{"compound": "substitutional Pt (Ru site, 2.2 Å deep) in Ru/Si-terminated RuSi(110) (CsCl prototype)", "method": "rev-vdW-DF2", "height of Pt relative to the top atomic plane of the clean surface [angstrom]": -2.21, "shift of Pt from its lattice site [angstrom]": 0.00, "Pt–Si nearest-neighbour distance [angstrom]": 2.56, "Pt–Ru nearest-neighbour distance [angstrom]": 2.85, "net Bader charge of Pt [e]": -1.00, "largest shift in a host atom's position [angstrom]": 0.19}
{"compound": "Pt in place of one Si atom 3.5 Å below the Ni-terminated δ-Ni2Si(100) surface", "system": "axes b < a < c", "method": "rev-vdW-DF2", "height of Pt relative to the top atomic plane of the clean surface [angstrom]": -3.74, "shift of Pt from its lattice site [angstrom]": 0.22, "Pt–Ni nearest-neighbour distance [angstrom]": 2.43, "Pt–Si nearest-neighbour distance [angstrom]": 2.65, "net Bader charge of Pt [e]": -0.61, "largest shift in a host atom's position [angstrom]": 0.33}
{"compound": "single Pt dopant replacing a host atom 2.2 Å under the W(110) surface", "method": "rev-vdW-DF2", "height of Pt relative to the top atomic plane of the clean surface [angstrom]": -2.26, "shift of Pt from its lattice site [angstrom]": 0.09, "Pt–W nearest-neighbour distance [angstrom]": 2.73, "net Bader charge of Pt [e]": -1.09, "largest shift in a host atom's position [angstrom]": 0.10}
{"compound": "Pt in place of one Si atom 2.5 Å below the Ni/Si-terminated NiSi(111) surface", "system": "axes b < a < c", "method": "rev-vdW-DF2", "height of Pt relative to the top atomic plane of the clean surface [angstrom]": -2.17, "shift of Pt from its lattice site [angstrom]": 0.31, "Pt–Ni nearest-neighbour distance [angstrom]": 2.54, "Pt–Si nearest-neighbour distance [angstrom]": 2.57, "net Bader charge of Pt [e]": -0.75, "largest shift in a host atom's position [angstrom]": 0.79}
{"compound": "Pt substituting for one Ir atom 0.7 Å beneath the stepped Ir(211) surface", "method": "rev-vdW-DF2", "height of Pt relative to the top atomic plane of the clean surface [angstrom]": -0.60, "shift of Pt from its lattice site [angstrom]": 0.12, "Pt–Ir nearest-neighbour distance [angstrom]": 2.67, "net Bader charge of Pt [e]": -0.15, "largest shift in a host atom's position [angstrom]": 0.04}
{"compound": "single Pt dopant replacing a host atom 3.7 Å under the Cu(110) surface", "method": "rev-vdW-DF2", "height of Pt relative to the top atomic plane of the clean surface [angstrom]": -3.72, "shift of Pt from its lattice site [angstrom]": 0.02, "Pt–Cu nearest-neighbour distance [angstrom]": 2.58, "net Bader charge of Pt [e]": -0.63, "largest shift in a host atom's position [angstrom]": 0.07}
{"compound": "one platinum atom incorporated on the iridium sublattice of IrSi at 3.5 Å below the silicon-terminated (011) face", "system": "c > a > b cell setting", "method": "rev-vdW-DF2", "height of Pt relative to the top atomic plane of the clean surface [angstrom]": -3.43, "shift of Pt from its lattice site [angstrom]": 0.21, "Pt–Si nearest-neighbour distance [angstrom]": 2.41, "Pt–Ir nearest-neighbour distance [angstrom]": 2.81, "net Bader charge of Pt [e]": -1.05, "largest shift in a host atom's position [angstrom]": 0.22}
{"compound": "Pt in place of one Si atom 1.4 Å below the Si-terminated NiSi2(111) surface", "method": "rev-vdW-DF2", "height of Pt relative to the top atomic plane of the clean surface [angstrom]": -1.57, "shift of Pt from its lattice site [angstrom]": 0.13, "Pt–Si nearest-neighbour distance [angstrom]": 2.49, "Pt–Ni nearest-neighbour distance [angstrom]": 2.53, "net Bader charge of Pt [e]": -0.99, "largest shift in a host atom's position [angstrom]": 0.31}
{"compound": "Al-terminated Al3Ti(110) slab with Pt substituted at one Al site 4.0 Å below the surface", "system": "structural relaxation displaces platinum from the site", "method": "rev-vdW-DF2", "height of Pt relative to the top atomic plane of the clean surface [angstrom]": -3.92, "shift of Pt from its lattice site [angstrom]": 0.88, "Pt–Al nearest-neighbour distance [angstrom]": 2.46, "Pt–Ti nearest-neighbour distance [angstrom]": 2.78, "net Bader charge of Pt [e]": -3.07, "largest shift in a host atom's position [angstrom]": 0.23}
{"compound": "Pt in place of one Si atom 0.6 Å below the Si-terminated hexagonal MoSi2(10-11) surface", "method": "rev-vdW-DF2", "height of Pt relative to the top atomic plane of the clean surface [angstrom]": -0.33, "shift of Pt from its lattice site [angstrom]": 0.26, "Pt–Si nearest-neighbour distance [angstrom]": 2.41, "Pt–Mo nearest-neighbour distance [angstrom]": 2.76, "net Bader charge of Pt [e]": -0.86, "largest shift in a host atom's position [angstrom]": 0.15}